Calculated properties

At the r²SCAN level, K2SrCr2O8 (0001) [R-3m, no. 166] (top layer K, then 3 O) shows a surface energy γ of 0.28 J/m².

According to r²SCAN, SrP3 (001) [C2/m, no. 12] (top layer Sr, then 3 P) has a surface energy γ of 0.49 J/m².

At the r²SCAN level, HfZr5N3 (010) [Cmmm, no. 65] (top layer Zr, then Zr2N2 and Hf) shows a surface energy γ of 2.16 J/m².

According to r²SCAN, Ca13Rh2 (10-3) [P-1, no. 2] (top layer Ca13Rh2, then Ca13Rh2) has a surface energy γ of 0.53 J/m².

According to r²SCAN, Bi2O2Te (103) [I4/mmm, no. 139] (top layer O, then Bi) has a surface energy γ of 0.44 J/m².

According to r²SCAN, the (010) surface of CsHSi2O5 [Pnma] (ending in half a plane of O over half a plane of H, half a plane of O, Si, CsO, Si, 2 O, H, 2 O and Si) has a surface energy γ of 0.40 J/m².

According to r²SCAN+rVV10, MgHg2Te3 (100) [Cmc21, no. 36] (top layer HgTe, then MgTe) has a surface energy γ of 0.22 J/m².

At the r²SCAN+rVV10 level, Sc2GeTe4 (100) [C2/m, no. 12] (top layer half a plane of Ge, then Te) shows a surface energy γ of 0.24 J/m².

At the r²SCAN level, the (21-34) surface of In3AlO6 [R-3] (ending in In2O3 over In2Al2O6) shows a surface energy γ of 1.38 J/m².

At the r²SCAN level, the (001) surface of Rb2UO2Cl4·2H2O [P-1] (ending in OH over ClH) shows a surface energy γ of 0.13 J/m².

According to r²SCAN+rVV10, NaOH (110) [P21/m, no. 11] (top layer H, then NaO) has a surface energy γ of 0.30 J/m².

At the r²SCAN level, Ti2N2S (10-11) [P63/mmc, no. 194] (top layer N, then TiNS) shows a surface energy γ of 1.46 J/m².

At the r²SCAN level, the (0001) surface of WRh3 [P63/mmc] (ending in WRh3 over WRh3) shows a surface energy γ of 2.60 J/m².

According to r²SCAN, Sc2TiO5 (110) [Cmc21, no. 36] (top layer 2 O, then O) has a surface energy γ of 0.93 J/m².

According to r²SCAN, the (101) surface of CaNi2As2 [I4/mmm] (ending in As over Ni) has a surface energy γ of 0.96 J/m².

At the r²SCAN+rVV10 level, ScTeSe (021) [Cmcm, no. 63] (top layer Se, then Te) shows a surface energy γ of 0.39 J/m².

According to r²SCAN, orthorhombic BaSi2 (001) (top layer Ba, then 2 Si) has a surface energy γ of 0.48 J/m².

According to r²SCAN, baddeleyite-type NbON (100) (top layer O, then Nb) has a surface energy γ of 1.32 J/m².

According to r²SCAN, the (110) surface of Ba2MgUO6 [Fm-3m] (ending in half a plane of O over Ba2MgUO2) has a surface energy γ of 1.03 J/m².

According to r²SCAN, tetragonal In2S3 (112) (top layer half a plane of InS2, then InS2 and S) has a surface energy γ of 0.38 J/m².

At the r²SCAN level, EuBN2 (01-12) [R-3c, no. 167] (top layer Eu, then N) shows a surface energy γ of 1.17 J/m².

According to r²SCAN+rVV10, the (001) surface plane of αII-VO(PO4) (top layer O, then V) has a surface energy γ of 0.30 J/m².

According to r²SCAN, Ba2InGa3Al4 (112) [P-4m2, no. 115] (top layer GaAl, then Ba2InGaAl2) has a surface energy γ of 0.72 J/m².

At the r²SCAN+rVV10 level, La2YHfAs4 (001) [P2/m, no. 10] (top layer half a plane of La, then 2 As) shows a surface energy γ of 1.68 J/m².

According to r²SCAN+rVV10, Ba3BPS7 (001) [Pnma, no. 62] (top layer 2 S, then P) has a surface energy γ of 0.50 J/m².

According to r²SCAN, the (010) surface of Pd2Sb [Cmc21] (ending in Sb over Pd and Pd) has a surface energy γ of 1.06 J/m².

At the r²SCAN level, La6MoO12 (21-31) [R-3, no. 148] (top layer O, then O and 2 O) shows a surface energy γ of 0.66 J/m².

At the r²SCAN level, Mg2Pt (101) [I4/mcm, no. 140] (top layer Mg, then Pt) shows a surface energy γ of 1.21 J/m².

According to r²SCAN, the (001) surface of TbIrGe2 [Immm] (ending in half a plane of Tb over 2 Ge) has a surface energy γ of 1.32 J/m².

At the r²SCAN level, orthorhombic Y2TiO5 (001) [Pnma, no. 62] (top layer YO, then O) shows a surface energy γ of 1.38 J/m².

According to r²SCAN, Ba2NH (10-14) [R-3m, no. 166] (top layer Ba, then NH) has a surface energy γ of 0.32 J/m².

At the r²SCAN level, the (111) surface of Mg2Si [Fm-3m] (ending in Mg over Si) shows a surface energy γ of 0.67 J/m².